First-principles data

compound & space group & method & result \\
\hline
BaPdO3 & P63/mmc, hexagonal & HSE & theoretical energy band gap 3.27 eV \\
HgAl4As4S & R3m & r²SCAN & formation enthalpy -0.58 eV/atom \\